First-principles data

| Crystal | Case | Theory | Remark | Solute segregation energy to the lowest-energy site from a substitutional site in bulk Al (negative if bound) [eV] |
|---|---|---|---|---|
| silicon impurity at the CSL Σ3 (111)[1-10] symmetric tilt boundary in face-centred cubic aluminum | one solute atom per 0.83 nm² | PBEsol | the same calculation in r2SCAN missed its lab check | -0.02 |
| Ti at the Al(111)/Ti-terminated TiN(111) coincidence interface | one solute atom per 0.90 nm², matched at 13:12 surface cells, rotated by 16.1°, TiN strained by -1.7% and -1.7% | PBEsol | not checked against measurements; an idealized interface, with no sites tried inside the TiN; may depend on the cell's size | -0.20 |